Calculated properties

CsNC [#38], (010) surface plane, 11.5 Å film by GGA-PBEsol -> CBM depth below vacuum 1.45 eV
indium(III) antimonide, (110) surface plane, 9.1 Å film by GGA-PBE -> CBM depth below vacuum 3.72 eV [measured: electron affinity = 4.59 eV (single crystal, (110) face, photoelectric threshold minus gap)]
α-AlF3 [R-3c], (10-10) surface, 7.1 Å film by HSE03 -> CBM depth below vacuum 3.30 eV
Li2Sr2CTe [Pmn21], (100) surface, 6.2 Å film by DFT-LDA -> CBM depth below vacuum 3.03 eV
zinc-blende GaP [F-43m], (110) surface, 7.7 Å film by GGA-PBEsol -> CBM depth below vacuum 4.24 eV [measured: electron affinity = 3.45 eV (single crystal, (110) face, cleaved surface, approximate preliminary value, photoemission)]
tetragonal silver thiogallate, (110) surface plane, 4.0 Å film by GGA-PBEsol -> CBM depth below vacuum 3.86 eV
ordered AlP0.5As0.5 [#156], (11-20) surface plane, 4.0 Å film by GGA-PBEsol -> CBM depth below vacuum 3.80 eV
HfSnO4 [#12], (100) surface plane, 10.5 Å film by r²SCAN+rVV10 -> CBM depth below vacuum 4.17 eV
In5PAs3Sb [#160], (11-20) surface plane, 8.7 Å film by GGA-PBEsol -> CBM depth below vacuum 4.03 eV
magnesia, (10-10) slab, about 14 Å thick, with Cd for the outermost Mg by PBE+D3(BJ) -> CBM depth below vacuum 3.90 eV
Y4InN5 [#71], (010) surface plane, 9.7 Å film by optB88-vdW -> CBM depth below vacuum 2.92 eV
Hg2SeTe [P3m1], (11-20) surface, 6.6 Å film by HSEsol -> CBM depth below vacuum 4.02 eV
PbSnSSe [R3m], (11-20) surface, 4.2 Å film by vdW-DF-cx -> CBM depth below vacuum 3.47 eV
CsLiTeO4 [#82], (100) surface plane, 9.1 Å film by PBE+D3(BJ) -> CBM depth below vacuum 4.04 eV
CdCl2-type cobalt(II) chloride, two-dimensional crystal, 1 layer by rVV10 -> CBM depth below vacuum 6.06 eV
tetragonal stannous oxide, two-dimensional crystal, 3 layers by optB88-vdW -> CBM depth below vacuum 3.51 eV [measured: SnO (P4/nmm): electron affinity = 3.8 eV (printed film about 4 nm thick, UPS)]